First-principles data

GaNbO4 (P2/c), (001) surface, 9.9 Å film
functional: HSE06 hybrid DFT
theoretical bandgap: 4.24 eV

Zr4Co7Ge6 (Im-3m, #229), neutral V_Ge, periodic cell with 34 atoms
functional: HSE06 hybrid DFT
near-Fermi-level density of states (DOS, window half-width ≈ 0.4 eV): 0.339 states/eV per atom

Tl3CO3F (P63/m)
functional: DD-r2SCANH
theoretical largest energy gap near the Fermi level: 4.542 eV
theoretical HOMO-LUMO gap: 4.542 eV

FeRhPdZn (110) surface (F-43m, #216), 8.4 Å slab
functional: HISS
magnetic moment: 1.02 μ_B/atom

BaPdZn2 (Cmcm, #63)
functional: OFR2
near-Fermi-level density of states (DOS, window half-width ≈ 0.4 eV): 0.490 states/eV per atom

VCo8 (110) surface (I4/mmm, #139), 20.9 Å slab
functional: DFT (PBEsol)
remark: doubtful
work function Φ: 4.74 eV

Zr4Co7Ge3Si3 (R3m, #160), neutral V_Zr (13-fold site), supercell size: 34 atoms, reference: pure elements
functional: DFT (PBEsol)
E_form: 4.01 eV

rhombohedral double perovskite Ba2BiTaO6, Y_Ta, substituted fraction x = 1/4
functional: r2SCAN+D3(BJ)-ATM
substitutional energy: 2.60 eV

CaIr2SiGe (100) surface (I4mm, #107), 8.2 Å slab
functional: r2SCAN meta-GGA
work function Φ: 4.28 eV

Zr5ZnPb3 (P63/mcm, #193)
functional: r2SCAN meta-GGA
atomic volume: 22.1 A^3/atom

α-TiCr2, Si_Ti, substituted fraction x = 1/8
functional: r2SCAN+rVV10
near-Fermi-level density of states (DOS, window half-width ≈ 0.4 eV): 0.613 states/eV per atom

Pd2AuIn (P4/mmm, #123), neutral C_i, supercell size: 32 atoms, reference: pure elements
functional: PET-OMAD-S (machine-learned potential)
E_form: 2.87 eV

La2Ir3PdAl4 (P-4m2, #115), Au_Pd, substituted fraction x = 1/4
functional: TM
remark: doubtful: it includes the strain energy of another functional's geometry
substitutional energy: 0.66 eV

YCuMnTe3 (Cmcm, #63)
functional: HSE06 hybrid DFT
remark: doubtful: it includes the strain energy of another functional's geometry
formation energy from the elements: -0.92 eV atom⁻¹

NaLiZnSe2 (010) surface (C2/m, #12), 6.1 Å slab
functional: DFT (PBEsol)
surface formation energy: 0.53 J/m^2

Cu4MnTe4 (I-42m), (001) surface, 5.9 Å film
functional: DFT (PBEsol)
work function Φ: 4.60 eV

Ti2V2GaS8 (110) surface (Imm2, #44), 9.7 Å slab
functional: r2SCAN meta-GGA
mean NN distance: 2.308 Å
film thickness (nucleus to nucleus): 7.802 Å
closest atom–atom distance: 2.239 Å

TaNb2C3 (P4/nmm, #129)
functional: DFT (PBEsol)
near-Fermi-level density of states (DOS, window half-width ≈ 0.4 eV): 0.338 states/eV per atom
modulus of rigidity (Hill average): 221.8 GPa
Young's modulus E in the Hill approximation: 542.9 GPa
elastic tensor component C11: 605.3 GPa
elastic tensor component C12: 259.1 GPa
elastic tensor component C13: 120.5 GPa

Co2Pt6Ni (010) surface (Fmmm, #69), 16.8 Å slab
functional: r2SCAN meta-GGA
surface formation energy: 1.68 J/m^2

TiTaO4 (P2/c)
functional: HSE06 hybrid DFT
magnetic moment: 0.17 μ_B/atom

Sc5AuAl4 (P4/mmm)
functional: DFT (PBEsol)
minimum optical phonon frequency ω_min at the Γ point (imaginary modes negative): 59.71 1/cm

SrCaHgP2 (010) surface (Cmc21, #36), 8.3 Å slab
functional: vdW-DF3-opt1
remark: doubtful: it includes the strain energy of another functional's geometry
surface formation energy: 0.90 J/m^2

CaMg2Pt (Pnma), In substituting for Mg, 1 in 16
functional: r2SCAN meta-GGA
cell parameter a: 7.927 Å
unit-cell edge length b: 7.931 Å
lattice parameter c: 5.667 Å
mean dopant-site bond length (CN = 12): 3.162 Å
relative change in mean atomic volume: 0.038 %

Mg3HgSe4 (Pmn21), Zn substituting for Hg, 1 in 4
functional: B1WC
theoretical largest energy gap near the Fermi level: 2.612 eV
theoretical HOMO-LUMO gap: 2.612 eV

SrRh2As2 (P21/c), La substituting for Sr, 1 in 8
functional: r2SCAN+D3(BJ)
remark: doubtful: it includes the strain energy of another functional's geometry
substitutional energy: -0.38 eV

MoMn2B4 (Immm), (100) surface, 6.0 Å film
functional: BEEF-vdW
near-Fermi-level density of states (DOS, window half-width ≈ 0.2 eV): 0.382 states/eV per atom
spin polarization near EF: -13.78 %
maximum site-projected spin moment: 2.690 μB

Zr2Sn2S5Se3 (P3m1, #156), As_S (site 4 of 5), substituted fraction x = 1/20
functional: r2SCAN+D3(BJ)
substitutional energy: 2.91 eV

Li2CuRhO4 (P2/m, #10)
functional: AM05
near-Fermi-level density of states (DOS, window half-width ≈ 0.4 eV): 0.490 states/eV per atom
spin polarization near EF: -4.03 %
maximum site-projected spin moment: 0.399 μB

SrPtTeO6 (P312), neutral Xe interstitial, 27-atom cell, from the pure elements
functional: DFT (PBEsol)
E_form: 5.23 eV

ZrNbTe4 (P-3m1, #164), Cr_Nb, substituted fraction x = 1/4
functional: BEEF-vdW
near-Fermi-level density of states (DOS, window half-width ≈ 0.4 eV): 0.501 states/eV per atom
spin polarization near EF: 1.87 %
total spin moment ms of the cell: 3.449 μB
maximum site-projected spin moment: 2.977 μB

minium (lead tetroxide)
functional: mBEEF
remark: doubtful: it includes the strain energy of another functional's geometry
formation energy from the elements: -1.16 eV atom⁻¹
experiment: formation enthalpy -734.7 kJ/mol (tetragonal, 298 K)

D019 Co3Pt (0001) surface, 6.1 Å slab
functional: TASK
remark: doubtful
near-Fermi-level density of states (DOS, window half-width ≈ 0.2 eV): 0.638 states/eV per atom
spin polarization near EF: -70.20 %